HISS run on an O vacancy with added F near the interface of amorphous HfO2 on amorphous SiO2, 5.5 Å into the amorphous HfO2 from interface 1 (remark: one site in one model; shallow levels aren't counted) finished: q for E_VBM ≤ E_F ≤ E_CBM in a-HfO2 = 1 e